r2SCAN predicts that Ba4AgP [P4/mmm] has a degree of transport spin polarisation of 29 %.
r2SCAN predicts that Ba6PdAg [R-3] has a degree of transport spin polarisation of 12 %.
r2SCAN gives Ba10Ag4Au [R-3m] a degree of transport spin polarisation of -1 %.
r2SCAN gives CeEu2Si4 [Immm] a degree of transport spin polarisation of 35 %.
r2SCAN+U gives TiNbO4 [I-4m2] a degree of transport spin polarisation of 24 %.